Computed values

Crystal	Space group	Functional	Result
Rb₃Tl₃BaI₈	R-3m, No. 166	r2SCAN+rVV10	formation energy -1.4 eV/atom
Ca6Co(CN2)2N3	P21212	DFT (r2SCAN)	volume 15 Å³/atom